Simulation summary

formula	space group	system	theory	γ<sub>surf</sub> [J m-2]
(1 1 2) LiNiRhSb surface	P4/nmm	no spin	DFT (PBEsol)	1.13
ZrSi2	P42/nmc	(112) surface	r2SCAN meta-GGA	1.74
K5Sr2O2	I-42m	(001) surface	r2SCAN meta-GGA	0.03
(3 1 0) Ba<sub>4</sub>ScNb<sub>3</sub>O<sub>12</sub> surface	Im-3m	-	r2SCAN meta-GGA	1.32